Calculated properties

According to r2SCAN meta-GGA, SrLa2Se4 in I-42d has a density of 5.88 g/cm³, an energy above competing phases of -5 meV/atom and a cohesive energy of 5.19 eV/atom.
At the r²SCAN+rVV10 level, the (001) surface plane of triclinic La7Ta3W4O30 in P-1 shows a semilocal electron affinity of 3.32 eV and a semilocal ionisation energy of 7.18 eV.
At the r2SCAN meta-GGA level, the (10-12) surface plane of hexagonal Ti3GeN2 in P6_3/mmc (slab: large) shows an adsorption energy of O by r2SCAN of -3.307 eV.
At the r2SCAN meta-GGA level, trigonal Zr2O in P-31m shows an energy of formation of -1.99 eV per atom.